Simulation summary

Formula; Space group; System; Functional; Remark; Result
Ga2Te3; I41md; -; r2SCAN+D3(BJ)-ATM+SOC; -; calculated smallest direct gap 1.217 eV
MgZn2As2; P-3m1; -; HSE; -; "calculated smallest direct gap 1.495 eV; hole mass (harmonic mean over directions) 0.200 m_e; shear modulus (Hill average) 34.62 GPa; Young's modulus (Hill average) 88.64 GPa; elastic constant C11 132.8 GPa; elastic constant C12 48.33 GPa"
CaKSb; P63/mmc; with the lattice vectors of KSrSb; PBE0-1/3; -; calculated smallest direct gap 1.842 eV
BiCdBaBr; R-3m; -; HSE; -; calculated smallest direct gap 0.214 eV
GaHg2CuSe4; I-4; +2.25% [110]/[001] shear strain; HSE; -; calculated smallest direct gap 0.431 eV
ZrSe2I2; C2/m; -; DFT-LDA; -; calculated smallest direct gap 1.095 eV
TiZrGeS6; P3m1; -; GW (G0W0@HSE06); -; calculated smallest direct gap 1.691 eV
Y2ScInN4; Pmmm; -; HSE; -; calculated smallest direct gap 1.752 eV
Ba4Hf3ZrO12; P4/mmm; -; MN12-SX; -; calculated smallest direct gap 5.422 eV
Cd4BeMgSe2Te4; C2; +1% strain applied along the [010] axis; PBE0; -; calculated smallest direct gap 2.352 eV
CaRbSbI6; P312; (0001) in-plane biaxial strain of -0.75%; HSE; -; "calculated smallest direct gap 3.300 eV; energy relative to the unstrained cell 0.328 meV/atom; mean in-plane stress, positive in tension -0.140 GPa"
Rb2AsCl5; I4mm; -; TPSS; -; calculated smallest direct gap 3.579 eV
AlSc2YN4; R-3m; -; WC; doubtful: the gap is so narrow that the bands may be crossed or inverted; calculated smallest direct gap 1.201 eV
HgBeS2; P-4m2; ε = -2.25% along [001], all other strain components zero; HSE; -; calculated smallest direct gap 2.094 eV
BaYCuSe3; Cmcm; -; HSE; -; calculated smallest direct gap 2.114 eV
WCd2MgN4; I-42m; -; M11; -; calculated smallest direct gap 8.650 eV